[r2SCAN+D3(BJ)] stibnite antimony trisulfide, Pb on the Sb site (Pb(Sb)) (3-fold site), 1 out of 16: ΔE_sub = 0.12 eV
[PBEsol+DMFT] IrMnCaGe₂ in I4̄m2, (100) face, 6.0-Å-thick slab: largest long-lived d-shell local moment in the paramagnetic state = 3.511 Bohr magnetons, maximum instantaneous local moment of a d shell = 3.650 Bohr magnetons
[PBEsol] RbTlI2 in R3m (remark: without LO-TO splitting): top zone-centre optical mode = 80 cm^-1
[r2SCAN+SOC] Y₃Ge₂Si₂ in C2/m, (001) face, 13.4-Å-thick slab: DOS within ~0.2 eV of EF = 0.404 states/eV per atom
[PBEsol] ordered BeZnTe₁.₅S₀.₅ in Cm: average volume per atom = 22.8 Å³/atom
[HISS] CuCo₂Ta in P4/mmm, neutral Cu-on-Co antisite defect (Cu(Co)), 32-atom simulation cell: DOS within ~0.4 eV of EF = 0.275 states/eV per atom
[r2SCAN] NiPt₄RuGe₄ in Amm2, neutral missing Ge atom (v(Ge)) (next to 1 Ni and 6 Pt), 30-site supercell, all Δμ = 0 relative to the elemental phases: formation energy = 2.22 eV
[PET-OMat-S+D3(BJ) (machine-learned potential)] KLaS2 in R-3m, Bi substituting for La, 1 in 7: ΔE_sub = 4.39 eV
[HISS] CsPSSe₂ in Immm, (110) face, 17.0-Å-thick slab: calculated energy gap = 2.94 eV
[MACE-MPA-0 (machine-learned potential)] BiSn₂Cu₃ in P6₃/mmc: formation energy from the elements = 0.03 eV per atom
[r2SCAN+rVV10] Ga₁₂ZrSc₃ in P4/mmm, neutral missing Sc atom (v(Sc)) (site 1 of 2), 32-site supercell, all Δμ = 0 relative to the elemental phases: formation energy = 2.64 eV
[HSE06] SrIrBN in P4/nmm, (100) surface, 9.4 Å film (remark: doubtful: it includes the strain energy of another functional's geometry): E_surf = 1.55 J m⁻²